Calculated properties

According to DFT-r2SCAN, charge-compensated Y/Si co-doped polar orthorhombic ZrO2 (Pca2_1) with Y on 12.5% and Si on 6.25% of cation sites and vacancies on 3.12% of O sites (stress-free, one quasi-random Zr26Y4Si2O62 cell, single domain, axis 1 the long one and 3 along the polarization as counted from fluorite) (remark: not checked against measurements) has a C44 of 55 GPa, a C55 of 56 GPa and a C66 of 83 GPa.

At the r2SCAN+rVV10 level, Ca-substituted polar orthorhombic HfO2 with Ca on 3.12% of cation sites, having compensating vacancies on 1.56% and uncompensated vacancies on 3.12% of its O sites (stress-free, one quasi-random Hf31CaO61 cell, single domain, axis 1 the long one and 3 along the polarization as counted from fluorite) (remark: not checked against measurements) shows a C44 of 90 GPa, a C55 of 87 GPa and a C66 of 124 GPa.

According to DFT-r2SCAN, Ba-substituted polar orthorhombic HfO2 with Ba on 6.25% of cation sites and 3.12% of the O sites vacant to compensate it ((001) film at -2% biaxial strain, one quasi-random Hf30Ba2O62 cell, single domain, axis 1 the long one and 3 along the polarization as counted from fluorite) (remark: not checked against measurements) has a C44 of 95 GPa, a C55 of 90 GPa and a C66 of 125 GPa.

At the r2SCAN+rVV10 level, Lu-substituted polar orthorhombic HfO2 with Lu on 6.25% of cation sites and 1.56% of the O sites vacant to compensate it ((111) film at +2% biaxial strain, one quasi-random Hf30Lu2O63 cell, single domain, axis 1 the long one and 3 along the polarization as counted from fluorite) (remark: not checked against measurements) shows a C44 of 84 GPa, a C55 of 64 GPa and a C66 of 108 GPa.

At the DFT-HSE06 level, polar orthorhombic (Pca21) HfO2 with Na on 6.25% of the cation sites and compensating vacancies on 4.69% of the O sites (stress-free, one quasi-random Hf30Na2O61 cell, single domain, axis 1 the long one and 3 along the polarization as counted from fluorite) (remark: not checked against measurements; the polar phase is strongly distorted) shows a C44 of 74 GPa, a C55 of 63 GPa and a C66 of 87 GPa.

At the DFT-HSE06 level, polar orthorhombic (Pca21) HfO2 with La on 3.12% of the cation sites and V on 3.12% of the cation sites (stress-free, one quasi-random Hf30LaVO64 cell, single domain, axis 1 the long one and 3 along the polarization as counted from fluorite) (remark: not checked against measurements) shows a C44 of 87 GPa, a C55 of 62 GPa and a C66 of 111 GPa.

According to DFT-r2SCAN, cation–anion codoped Pca2₁ ZrO2 (Y on 6.25% of cation sites, Cl on 3.12% of anion sites) (stress-free, one quasi-random Zr30Y2O62Cl2 cell, single domain, axis 1 the long one and 3 along the polarization as counted from fluorite) (remark: not checked against measurements) has a C44 of 78 GPa, a C55 of 77 GPa and a C66 of 109 GPa.

At the DFT (LDA) level, polar orthorhombic (Pca21) HfO2 with Sr on 3.12% of the cation sites, compensating vacancies on 1.56% of the O sites and uncompensated vacancies on 1.56% of the O sites (stress-free, one quasi-random Hf31SrO62 cell, single domain, axis 1 the long one and 3 along the polarization as counted from fluorite) (remark: not checked against measurements) shows a C44 of 90 GPa, a C55 of 92 GPa and a C66 of 126 GPa.

According to r2SCAN+rVV10, polar orthorhombic (Pca21) Hf0.5Zr0.5O2 with Li on 6.25% of the cation sites and compensating vacancies on 4.69% of the O sites (stress-free, one quasi-random Hf15Zr15Li2O61 cell, single domain, axis 1 the long one and 3 along the polarization as counted from fluorite) (remark: not checked against measurements; the polar phase is strongly distorted) has a C44 of 64 GPa, a C55 of 60 GPa and a C66 of 78 GPa.

At the DFT-r2SCAN level, Ca,W-codoped polar orthorhombic HfO2 (Pca2₁) with 3.12% Ca and 3.12% W on the cation sites (stress-free, one quasi-random Hf30CaWO64 cell, single domain, axis 1 the long one and 3 along the polarization as counted from fluorite) (remark: not checked against measurements) shows a C44 of 93 GPa, a C55 of 86 GPa and a C66 of 129 GPa.

At the DFT (LDA) level, S-for-anion substituted Pca21 HfO2, 6.25% of the anion sites (stress-free, Hf32O60S4 cell, single domain, axis 1 the long one and 3 along the polarization as counted from fluorite) (remark: not checked against measurements) shows a C44 of 54 GPa, a C55 of 97 GPa and a C66 of 132 GPa.

According to DFT-PBEsol, Ba,Nb-codoped polar orthorhombic ZrO2 (Pca2₁) with 6.25% Ba and 12.5% Nb on the cation sites (stress-free, one quasi-random Zr26Nb4Ba2O64 cell, single domain, axis 1 the long one and 3 along the polarization as counted from fluorite) (remark: not checked against measurements) has a C44 of 75 GPa, a C55 of 70 GPa and a C66 of 96 GPa.

According to DFT-PBEsol, Ho-substituted polar orthorhombic ZrO2 with Ho on 6.25% of cation sites and 1.56% of the O sites vacant to compensate it (stress-free, one quasi-random Zr30Ho2O63 cell, single domain, axis 1 the long one and 3 along the polarization as counted from fluorite) (remark: not checked against measurements) has a C44 of 76 GPa, a C55 of 72 GPa and a C66 of 106 GPa.

According to DFT-PBEsol, polar orthorhombic (Pca21) ZrO2 with Sn on 6.25% of the cation sites ((001) film at +2% biaxial strain, one quasi-random Zr30Sn2O64 cell, single domain, axis 1 the long one and 3 along the polarization as counted from fluorite) (remark: not checked against measurements) has a C44 of 76 GPa, a C55 of 56 GPa and a C66 of 91 GPa.

According to DFT-PBEsol, Y,Mo-codoped polar orthorhombic ZrO2 (Pca2₁) with 6.25% Y and 3.12% Mo on the cation sites (stress-free, one quasi-random Zr29Y2MoO64 cell, single domain, axis 1 the long one and 3 along the polarization as counted from fluorite) (remark: not checked against measurements) has a C44 of 78 GPa, a C55 of 78 GPa and a C66 of 113 GPa.

At the r2SCAN+rVV10 level, polar orthorhombic (Pca21) Hf0.75Zr0.25O2 with Ti on 6.25% of the cation sites (stress-free, one quasi-random Hf23Zr7Ti2O64 cell, single domain, axis 1 the long one and 3 along the polarization as counted from fluorite) (remark: not checked against measurements) shows a C44 of 93 GPa, a C55 of 90 GPa and a C66 of 134 GPa.